Computed values

H interstitial near the Si<sub>3</sub>N<sub>4</sub>/GaN(1-100) interface, 0.8 Å from interface 2 in a-Si<sub>3</sub>N<sub>4</sub>, bonded to 1 N for q = +1 and to 1 Ga + 1 Si for q = -1
functional: HSE
remark: one site in one model; this method missed its lab check
disproportionation energy U_eff for 2 D^q → D^(q+1) + D^(q−1), q = 0: -3.42 eV

oxygen interstitial near the interface between orthorhombic HfO<sub>2</sub>(100) and amorphous SiO<sub>2</sub>, amorphous SiO<sub>2</sub> layer, 4.8 Å away from interface 1, bonded to 2 silicon atom(s) when the charge is 0 and 2 when it is -2
functional: HSE
remark: one site in one model; the defect moves or rebonds away from this site; its depth differs with its charge; this method missed its lab check
disproportionation energy U_eff for 2 D^q → D^(q+1) + D^(q−1), q = -1: -0.66 eV

near-interface V_C at SiO<sub>2</sub>/4H-SiC(1-100), site coordinated to 4 Si in the 4H-SiC layer, at a distance of 3.8 Å from interface 2
functional: HSE
remark: one site in one model; this method missed its lab check
disproportionation energy U_eff for 2 D^q → D^(q+1) + D^(q−1), q = +1: 0.14 eV
disproportionation energy U_eff for 2 D^q → D^(q+1) + D^(q−1), q = 0: 1.16 eV
disproportionation energy U_eff for 2 D^q → D^(q+1) + D^(q−1), q = -1: 0.02 eV

an O vacancy near the interface of orthorhombic HfO2(100) on amorphous Al2O3, 0.1 Å into the orthorhombic HfO2 from interface 2, at a site bonded to 1 Al + 2 Hf
functional: HSE
remark: one site in one model; includes a wider rearrangement of the stack; this method missed its lab check
disproportionation energy U_eff for 2 D^q → D^(q+1) + D^(q−1), q = -1: -0.19 eV